First-principles data

Within a learned potential, Si-Al-Y-O glass (cation ratio Si:Al:Y = 68:25:7) is found to have a specific mass of 2.503 g/cm³, an atomic number density ρ0 of 69.61 atoms/nm³ and a mean coordination of the cations of 4.196.

non-crystalline cobalt-iron-titanium-boron (39 at.% Co, 24 at.% Fe, 12 at.% Ti and 25 at.% B) was studied in DFT-r2SCAN (remark: a learned potential made the glass), where its gravimetric density equals 7.258 g/cm³, its average CN equals 12.1, its bond length averaged over all bonds equals 2.442 Å and its formation energy per atom (E_form) equals -0.119 eV per atom.